V₃Cr₃Ge₂ (space group Pmm2, #25)
functional: SG4
calculated E_gap: 0.00 eV

L12 TiNi₃
functional: DFT-PBEsol
E_form: -0.50 eV per atom
experimental value: TiNi3 (D024, P63/mmc): formation enthalpy -140 kJ/mol

TlLiZnS₂ (space group I4̄m2, #119)
functional: PBEsol0
calculated lowest direct band-gap energy E_dir: 3.176 eV

FePtAl₂ (space group P4/mmm, #123)
functional: EAM (force field)
c11: 45.04 GPa
c12: 116.6 GPa
c13: 118.7 GPa
c33: 213.2 GPa
c44: 51.76 GPa

SnGe₅Se₆ (space group P2/m, #10)
functional: DFT-PBEsol
volume per atom: 22.3 Å³ per atom

Cu₄CdSnS₆ (space group P2/m, #10)
functional: DFT-PBEsol
density of states N(E) averaged over approximately E_F ± 0.4 eV: 0.437 states/eV per atom
Voigt–Reuss–Hill shear modulus: 35.16 GPa
VRH-averaged elastic modulus E: 93.42 GPa
ν_H: 0.329
isotropic aggregate V_P: 4.931 km s⁻¹
polycrystalline shear wave velocity: 2.491 km s⁻¹

VSiC₂ (space group P3m1, #156)
functional: HSE12s
density of states N(E) averaged over approximately E_F ± 0.4 eV: 0.215 states/eV per atom

CaSbS₃ (space group R3̄, #148)
functional: HSE06+D3(BJ)
calculated lowest direct band-gap energy E_dir: 2.637 eV

PdIn (space group Pm3̄m, #221)
functional: DFT-HSE06
density of states N(E) averaged over approximately E_F ± 0.2 eV: 0.260 states/eV per atom
mean Fermi velocity ⟨v_F⟩: 13.87 10⁵ m/s
Voigt–Reuss–Hill shear modulus: 36.74 GPa
VRH-averaged elastic modulus E: 100.6 GPa
c11: 153.5 GPa
c12: 115.1 GPa

Zr2PbB (space group R-3m)
functional: MACE-MPA-0 (machine-learned potential)
wavenumber of the lowest-lying optical phonon at the Brillouin zone centre (negative if imaginary): 43.97 cm-1

CaY2GaO (space group P4/mmm)
functional: DFT-r2SCAN
volume per atom: 20.8 Å³ per atom

HfCoGe (space group Pnma), +1.5% uniaxial strain along [010], other dimensions held
functional: BEEF-vdW
calculated E_gap: 0.00 eV